Calculated properties

## Y5SiS4 (space group I4/m)
isotropic Eliashberg theory in r²SCAN results
superconducting critical temperature T_c from the isotropic Eliashberg equations: 0.1 K